O-site N dopant in a-InGaZnO4, fourfold oxygen site, bonds of 1.88 and 1.96 Å to Ga, 2.08 Å to Zn and 2.28 Å to In before defect formation / DD-PBE0 (remark: a learned potential made the glass; not checked against measurements, and a related check on crystals missed; a single hole may be bound too weakly; one site in one model; includes a lasting rearrangement of the glass) / Ec − ε(+1/0): 0.71 eV / ε(+1/0) − Ev: 2.88 eV